Calculated properties

With PBE, we obtain for the P_C defect (site 6 of 6) in TiSiC2 (space group P3m1, #156) (on 1 of 18 sublattice sites) (remark: doubtful: it includes the strain energy of another functional's geometry) a substitution energy of 0.65 eV. Calculations on SnSiGe2O8 (space group Immm, #71) with rigid-ion Morse (force field) yield a bulk modulus B_0 of 259 GPa. With HSE06+D3(BJ)-ATM, we obtain for the Cl_Br defect in Te6O11Br2 (space group Cmcm, #63) (on 1 of 4 sublattice sites) a computed largest energy gap near the Fermi level of 3.696 eV and a computed HOMO-LUMO gap of 3.696 eV. Calculations on Ti6CN5(100) (space group C2/m, #12) (13.6 Å slab) with PBEsol yield a work function of 2.88 eV. With PBEsol, we obtain for BVS4(100) (space group I-4, #82) (12.6 Å slab) a surface energy per unit area of 0.23 J/m^2. With optB88-vdW, we obtain for BaCu2As2 (barium copper arsenide) (space group I4/mmm, #139) a density of states N(E) averaged over approximately E_F ± 0.2 eV of 0.471 states/eV per atom. Calculations on GeNiSi(110) (space group F-43m, #216) (4.0 Å slab) with AM05 yield a density of states N(E) averaged over approximately E_F ± 0.2 eV of 0.426 states/eV per atom. With PET-OMat-S (machine-learned potential), we obtain for the neutral Zr_i defect in ZrCl3 (zirconium chloride) (space group P6_3/mcm, #193) (24-atom supercell, Zr-rich conditions) (remark: doubtful: it includes the strain energy of another functional's geometry) a formation enthalpy of 1.47 eV. With PBEsol, we obtain for Pb3HfZrTiO9 (space group P3m1) a frequency of the highest optical mode at Γ in the computed cell of 798.0 cm^-1, a ΔE_mix vs. P3m1 Pb3Zr2TiO9 and P3m1 Pb3Hf2TiO9 of 0.445 meV atom⁻¹ and a directionally averaged hole effective mass (harmonic mean) of 0.693 m_e. With PBEsol, we obtain for Cs2GeCl6 (space group Fm-3m, #225) a computed smallest direct gap of 2.108 eV. With r²SCAN+rVV10, we obtain for a two-dimensional structure of Ga3Te2Se (space group Cm, #8) (thickness of 2 layers) an electron affinity χ of 3.66 eV. With PBE, we obtain for the (001) surface of MgC2 (magnesium carbide) (space group I4/mmm, #139) (8.4 Å slab) (remark: doubtful: it includes the strain energy of another functional's geometry) a surface energy per unit area of 0.97 J/m^2. Calculations on the (010) surface of In4Sn intermetallic (space group C2/m, #12) (7.1 Å slab) with PBE yield a work function of 3.98 eV. With MACE-MPA-0 (machine-learned potential), we obtain for InGaAlAs3 (space group Imm2) (remark: without LO-TO splitting) a top zone-centre optical mode of 328 cm^-1. Calculations on tetragonal scheelite BiVO4 (space group I41/a) with HSEsol yield a computed band gap of 3.17 eV. Calculations on the neutral Ga_In defect in In2GaAlO6 (indium gallium aluminum oxide) (space group P-6m2, #187) (simulation box of 30 atoms) with LAK yield a computed largest energy gap near the Fermi level of 2.630 eV and a computed HOMO-LUMO gap of 2.630 eV. With HSE06, we obtain for α-CdSO4(100) (6.6 Å slab) a computed smallest direct gap of 5.014 eV. With r²SCAN, we obtain for HfZr2N3 (hafnium zirconium nitride) (space group P-3m1, #164) a density of states N(E) averaged over approximately E_F ± 0.4 eV of 0.298 states/eV per atom. Calculations on the (100) surface of WMo intermetallic (space group Cmmm, #65) (4.8 Å slab) with SevenNet-0 (machine-learned potential) yield a surface energy per unit area of 4.33 J/m^2. Calculations on a sheet of TiSn2Se6 (space group C2/m) (1 layer) with PBE+D3(BJ) yield a heat of formation of -0.46 eV per atom. With PBE, we obtain for V substituting for W in Na2WO4 (space group Fd-3m) (1 in 4) a M_tot per cell of 1.001 Bohr magnetons and a largest on-site spin moment of 0.213 Bohr magnetons. With WC, we obtain for CuAu-ordered AlGaAs2 (space group P-4m2, #115) (remark: doubtful: it includes the strain energy of another functional's geometry) a ΔE_mix vs. F-43m AlAs and F-43m GaAs of 4.230 meV atom⁻¹. Calculations on zinc-blende HgSe(110) (space group F-43m, #216) (17.4 Å slab) with r²SCAN yield an electron affinity χ of 5.16 eV. With PBE, we obtain for the Ta_Zr defect in ZrPtGe (zirconium platinum germanide) (space group F-43m, #216) (on 1 of 8 sublattice sites) (remark: doubtful: it includes the strain energy of another functional's geometry) a substitution energy of 2.31 eV.